Calculated properties

Bi on the As site (3-fold site) in Ca₃Cu₂Mn₂As₄ (#164) (on 1 of 12 sublattice sites) was studied in DFT-r2SCAN, where its substitution energy equals 1.37 eV.

A neutral Ni vacancy (next to 9 Ni and 1 P) in LaNi₈P₂ (#12) (vs. pure elements, 33 atoms/cell) was studied in MACE-MPA-0 (machine-learned potential), where its formation energy equals 1.39 eV.